Simulation summary

## Te-substituted InSb (F-43m, 3.12% Te occupancy on the Sb site, 4.5×10²⁰ cm⁻³), periodic dopant array, charge state q = 0, cell fixed to the undoped r2SCAN+rVV10 lattice, no SOC
r²SCAN results
remark: the same calculation in HSE06 missed its lab check
calculated change in the band gap on doping (between the host-like band edges): -0.004 eV

## free-standing (101) slab of tetragonal (P42/nmc) HfO2 with 6 cation layers, Miller indices for a 3.6 × 3.6 × 5.2 Å cell, 1×2 supercell, unpassivated, 1 Si_Hf per 89 Å² cell, dopants in the central layers
r2SCAN+rVV10 results
remark: not checked against measurements
mean change on doping in the bond vectors of cation layer 1 (counted from the surface, mean of both faces): 0.15 Å
mean change on doping in the bond vectors of cation layer 2 (counted from the surface, mean of both faces): 0.14 Å
mean change on doping in the bond vectors of cation layer 3 (counted from the surface, mean of both faces): 0.15 Å

## aqueous Si-N scission of Si(NHSiH3)(NH2)2-NH2 (SiN cluster model) by 2 HF, microsolvated by 3 additional H2O, c(preassociated etchant) = 1 mol/L, associative path
ωB97M-V/C-PCM//B3LYP-D4 results
remark: this method missed its lab check; ωB97M-V's Si-N barriers are far below those from measured etch rates
Gibbs energy barrier at 25 °C (largest rise from the reactants or any minimum reached first, even off the path): 48.3 kJ/mol
log10 of the Eyring rate per bond in s⁻¹ (25 °C, 1 mol/L of preassociated etchant): 4.3

## neighbouring Nb_Mo + O_Te defect pair in a free-standing 2H-MoTe2 monolayer
r2SCAN+rVV10 results
remark: a lower bound, as the guest's own compounds aren't counted; not checked against measurements
formation energy when neutral (Mo-rich, with Nb from bcc Nb and O from O2 gas): -3.12 eV
formation energy when neutral (Te-rich, with Nb from bcc Nb and O from O2 gas): -3.45 eV

## amorphous gallium zinc oxide with an atomic Ga:Zn ratio of 1:5, Ga atom (bonded to 4 O at 1.82 to 1.89 Å), undefected host, quenched structure no. 4
LAK on r2SCAN geometries results
remark: such values missed their lab check; a learned potential made the glass
quadrupole coupling C_Q of ⁷¹Ga: 18.1 MHz

## IrAl3 (space group P63/mmc, No. 194), freestanding [10-10]-oriented nanowire, 0.92 nm in diameter,, 32 atoms per unit cell, composition Al24Ir8
PBEsol on rescaled r2SCAN geometries results
remark: this method missed its lab check on elements' work functions; partly reconstructed from the ideal cut
work function: 4.28 eV

## As_Si substituent at a Si dangling-bond site with three N back-bonds near the Si3N4/polar-GaN interfaces, 1.0 Å into amorphous Si3N4 from interface 2 (N face, (000-1), of GaN)
r²SCAN results
remark: one site in one model; not checked against measurements
passivation reaction energy (negative if exothermic) exchanging atoms with grey As and Si (Fermi level at mid-gap of GaN): 2.39 eV

## step SiF4* → SiF3* + F* on F-precovered CsCl-type RuSi(110) (Ru/Si termination, 12.3 F nm⁻²), A = 0.97 nm²
r2SCAN+rVV10//rev-vdW-DF2 results
remark: the same calculation in rev-vdW-DF2 missed its lab check on clean surfaces' barriers; the layer has a lower arrangement that the search missed; the surface itself rearranges; counts from the reactant's rearranged layer; may include a further rebuilding of the surface
energy of the transition state relative to the gas-phase reactant: 1.54 eV

## low quartz (SiO2), pair made of hydrogen in an interstitial position and phosphorus substituting for silicon (H_{i}–P_{Si}), M_tot = 1 μ_B at q = +1, M_tot = 0 μ_B at q = 0, metastable state at q = +1
DD-r2SCAN results
remark: one charge is never the lowest (negative U); such values missed their lab check
vertical emission energy if radiative (electron capture at charge +1): 2.25 eV
vertical photoionization energy (electron release from charge 0): 9.37 eV
vertical emission energy if radiative (hole capture at charge 0): 1.21 eV
vertical photoionization energy (hole release from charge +1): 8.33 eV

## gaseous Si(iBu)Cl3, name: trichloro(isobutyl)silane
CCSD(T)//ωB97X-D3(BJ) results
adiabatic electron affinity: 0.25 eV

## adlayer of NiCp on Al-terminated Ni2Al3(10-11), A = 1.93 nm²
rev-vdW-DF2 results
work function (2.1 per nm²): 3.51 eV
mean Bader charge per adsorbate (2.1 per nm²): -1.79 e
work function (2.6 per nm²): 3.55 eV
mean Bader charge per adsorbate (2.6 per nm²): -1.68 e
work function (3.1 per nm²): 3.58 eV
mean Bader charge per adsorbate (3.1 per nm²): -1.61 e

## Ar at the Mo(110)/TiN(001) coincidence interface, A = 0.84 nm² per solute, coincidence lattice of 12:10 surface meshes, azimuthal rotation 26.2°, TiN strained by -1.9% and -4.1%
r²SCAN results
remark: not checked against measurements; an idealized interface, with no sites tried inside the TiN; the fracture surfaces are metastable
free-surface segregation energy from a substitutional site in bulk Mo (negative if bound) (solute on the Mo fracture surface): -8.66 eV

## clean iridium (111) surface, ordered monolayer of the phosphonic acid C6H7O3P (R-PO(OH)2 → RPO3H* + ½ H2, R = phenyl)
rev-vdW-DF2 results
remark: not checked against measurements; a thicker slab probably binds a little more strongly; a small difference, which magnifies errors
reaction energy per added molecule (on going from 3.93 to 4.49 per nm², negative if favourable): -1.1 eV
reaction energy per added molecule (on going from 4.49 to 5.24 per nm², negative if favourable): -1.3 eV

## amorphous oxide with a metal composition of In:Ga:Zn = 3:1:1, Ga atom (bonded to 5 O; 3.99 Å from the defect) at interstitial H (charge +1; as a hydroxyl; nearest metals In at 2.4 Å, Zn at 2.5 Å, Zn at 2.6 Å, In at 2.6 Å and In at 2.6 Å)
LAK on r2SCAN geometries results
remark: such values missed their lab check; a learned potential made the glass
quadrupole coupling C_Q of ⁷¹Ga: 10.3 MHz

## Cu (space group Fm-3m), Si-Ti pair (Si on Cu's site and Ti on Cu's site), 108-site supercell
PBEsol on rescaled r2SCAN geometries results
remark: not checked against measurements; only an order of magnitude, with no vibrational entropy
log10 of the equilibrium pairing constant (the pairs' concentration over the product of the lone atoms', all per host atom, in dilute solution at 100 °C): 2.0
log10 of the equilibrium pairing constant (the pairs' concentration over the product of the lone atoms', all per host atom, in dilute solution at 400 °C): 1.8

## amorphous gallium zinc oxide with an atomic Ga:Zn ratio of 5:1, O atom (bonded to 3 Ga; 3.76 Å from the defect) at interstitial H (charge +1; as a hydroxyl; nearest metals Ga at 2.3 Å, Ga at 2.4 Å, Ga at 2.6 Å, Zn at 2.6 Å and Ga at 3.1 Å)
LAK on r2SCAN geometries results
remark: such values missed their lab check; a learned potential made the glass
quadrupole coupling C_Q of ¹⁷O: 5.19 MHz

## hydroxylated α-Al2O3(1-102) (4.1 terminal OH/nm², 4.1 bridging OH/nm²), surface Al atom (bonded to 5 O, and to O of the adsorbate; 1.6 Å below the adsorbate-free surface's top heavy atom) beside intact adsorbed EtOH, adsorbate coverage of 0.82 per nm²
r2SCAN on r2SCAN+rVV10 geometries results
Bader charge of Al (ground state): 2.51 e
Bader charge of Al (with the core hole, counting its charge): 2.96 e

## dissociation of Co(SiH3)(CO)⁺ in its rearranged form to Co(CO)⁺ + SiH3 in the gas phase
ωB97M-V//ωB97X-D3(BJ) results
remark: not checked against measurements; spin-contaminated
dissociation energy at 0 K: 1.90 eV

## wurtzite AlN (space group P63mc), Ca on Al's site next to Mg on Al's site, charge -1, spin 1/2, about Cs symmetry, nucleus: Mg with 4 N at 2.00 to 2.08 Å, part of the defect, 2.08 Å from the atom with the most spin
PBEsol on HSE06 geometries results
quadrupole coupling eQVzz/h of ²⁵Mg: 9.73 MHz
net spin on the atom (in its Voronoi cell): 0.002 electrons

## gaseous GeHFCl2, name: dichlorofluorogermane
binary-encounter-Bethe (BEB) theory on G0W0 levels//ωB97X-D3(BJ) results
remark: this method missed its lab check
peak total electron-impact ionization cross section: 10.6 Å²

## aqueous cleavage of the Si-O bond of Si-OH at a corner of the cage Si4O6, whose other corners bear H (a cluster model of SiO2) by acid hydrolysis with H3O⁺, 3 extra explicit H2O, [etchant] = 1 M, associative pathway
PBE0-D3(BJ)/SMD//B3LYP-D4 results
remark: this method missed its lab check; probably too high, as the hydronium must stay beside the bond
Gibbs energy of the third intermediate relative to the separated reactants (adduct, 25 °C): 60.5 kJ/mol
Gibbs energy of the fourth transition state relative to the separated reactants (Si-O breaks, 25 °C): 68.6 kJ/mol
Gibbs energy of the product complex relative to the separated reactants (25 °C): 27.2 kJ/mol

## monolayer MoS2 with an areal density of 8.6 nm⁻² of F substituted on the S sublattice, recoil ejection of MoF from the surface, E_kick = 10.65 eV away from the surface along its normal, on MoF as a whole incl. bridging ligands, single run, 3 Mo-S, 2 Mo-F and 2 F-Mo anchoring bonds, Mo 1.90 Å below the topmost atom, 1.40 nm² cell, 0 K, fragment tracked as kicked atoms with attached ligands, dissociated ones removed
r2SCAN molecular dynamics results
kinetic energy of the departing fragment along the normal (at 14.28 fs): 7.42 eV
kinetic energy of the departing fragment along the normal (at 31.21 fs): 4.23 eV
kinetic energy of the departing fragment along the normal (at 50.66 fs): 3.72 eV
kinetic energy of the departing fragment along the normal (at 69.76 fs): 3.57 eV
kinetic energy of the departing fragment along the normal (at 89.37 fs): 3.11 eV
kinetic energy of the departing fragment along the normal (at 112.15 fs): 2.37 eV

## WSi2 (space group I4/mmm, No. 139), migration of the carbon interstitial, along the fastest axis, parallel to the (001) plane, CH4 and H2 partial pressures of 1 bar each, dilute-solution approximation, compound formation neglected
RPBE + harmonic transition-state theory on rescaled r2SCAN geometries and vibrations results
remark: not checked against measurements
log10 of the permeability in atoms/(m s) (100 °C): -56.6
log10 of the permeability in atoms/(m s) (400 °C): -19.1
log10 of the permeability in atoms/(m s) (800 °C): -1.4

## gas-phase dissociative ionization e⁻ + Ti(NHtBu)(OMe)3 → Ti(NHtBu)(OMe)2⁺ + OCH3 + 2 e⁻
r2SCAN-D4//ωB97X-D3(BJ) results
remark: not checked against measurements
thermochemical threshold energy at 0 K: 10.14 eV